{"formula": "NbHfAsP", "sg": "P6̄m2", "case": "in the HfZrAsP lattice", "xc": "r2SCAN", "DOS near E_F (about ±0.2 eV) [states/eV per atom]": 0.461}
{"formula": "SrMg2Zn2", "sg": "C2/m", "xc": "PBEsol", "DOS near E_F (about ±0.2 eV) [states/eV per atom]": 0.634, "Voigt–Reuss–Hill shear modulus [GPa]": 14.50, "VRH Young's modulus [GPa]": 38.35, "Drude ħω_p (rms average over x, y and z) [eV]": 5.266, "bulk resistivity × MFP, directional mean [10⁻¹⁶ Ω m²]": 12.05, "Hill-averaged Poisson ratio": 0.322}
{"formula": "hexagonal close-packed Al", "xc": "HSEsol", "DOS near E_F (about ±0.2 eV) [states/eV per atom]": 0.361, "average v_F [10⁵ m/s]": 16.53}
{"formula": "Zr₂As", "sg": "P4/nmm", "xc": "LDA (VWN)", "DOS near E_F (about ±0.2 eV) [states/eV per atom]": 0.608}
{"formula": "RuRh2Pt", "sg": "I-4m2", "case": "+0.5% uniaxial strain along [001]", "xc": "mBEEF", "DOS near E_F (about ±0.2 eV) [states/eV per atom]": 1.102, "average v_F [10⁵ m/s]": 4.730, "total energy per atom referenced to zero strain [meV per atom]": 0.258, "uniaxial stress σ (positive in tension) [GPa]": 1.733}
{"formula": "SnNiAu₂", "sg": "P4/mmm", "xc": "MS-B86bl", "DOS near E_F (about ±0.2 eV) [states/eV per atom]": 0.615, "average v_F [10⁵ m/s]": 5.298}
{"formula": "Ni₂Sr₂OSe₂F₂", "sg": "I4/mmm", "case": "external pressure of 12 GPa", "xc": "HSE06", "DOS near E_F (about ±0.2 eV) [states/eV per atom]": 0.282}
{"formula": "Ni₂KSe₂", "sg": "I4/mmm", "xc": "rev-vdW-DF2", "DOS near E_F (about ±0.2 eV) [states/eV per atom]": 1.145}
{"formula": "Cu₄BaAs₂", "sg": "Cmmm", "xc": "OFR2", "DOS near E_F (about ±0.2 eV) [states/eV per atom]": 0.388}
{"formula": "RhRuHf₂", "sg": "Fm3̄m", "case": "in the Ti₂RuRh lattice", "xc": "LDA", "DOS near E_F (about ±0.2 eV) [states/eV per atom]": 0.594, "average v_F [10⁵ m/s]": 5.157}
{"formula": "AlCuTi", "sg": "Imma", "xc": "SOGGA", "DOS near E_F (about ±0.2 eV) [states/eV per atom]": 0.826, "spin polarization around the Fermi energy [%]": -16.63, "largest atomic spin magnetic moment [μ_B]": 0.610}
{"formula": "MnCo2Sn", "sg": "Fm-3m", "case": "+2.25% shear strain between [110] and [001]", "xc": "HSE06", "DOS near E_F (about ±0.2 eV) [states/eV per atom]": 0.573, "spin polarization around the Fermi energy [%]": -61.07, "largest atomic spin magnetic moment [μ_B]": 4.088, "measured": "unstrained MnCo2Sn (L2_1, Fm-3m): ordered moment = 3.6 μB (for Mn)"}
{"formula": "Co₂Zr₂Ca", "sg": "I4/mmm", "xc": "LDA", "DOS near E_F (about ±0.2 eV) [states/eV per atom]": 0.839}
{"formula": "GaMo", "sg": "Cmcm", "xc": "PBEsol", "DOS near E_F (about ±0.2 eV) [states/eV per atom]": 0.819, "average v_F [10⁵ m/s]": 3.564}
{"formula": "Mo₂WNbTa₂", "sg": "Cmmm", "xc": "r2SCAN", "DOS near E_F (about ±0.2 eV) [states/eV per atom]": 0.663, "Drude ħω_p (rms average over x, y and z) [eV]": 7.661, "bulk resistivity × MFP, directional mean [10⁻¹⁶ Ω m²]": 7.302}
{"formula": "MoN", "sg": "P6₃/mmc", "case": "+2.4% biaxial strain in (101̄0), no Poisson relaxation", "xc": "rMS-RPBEl", "DOS near E_F (about ±0.2 eV) [states/eV per atom]": 0.387, "total energy per atom referenced to zero strain [meV per atom]": 29.64, "average in-plane stress (tensile positive) [GPa]": 19.20}